According to r2SCAN, CuSrLiCl<sub>3</sub>F<sub>3</sub> (P1) (remark: not the ground state; doubtful: the cell and its end members may not have kept one structure) has a mixing energy relative to LiSrCuF<sub>6</sub> and LiSrCuCl<sub>6</sub> in the P312 structure of 7.955 meV/atom.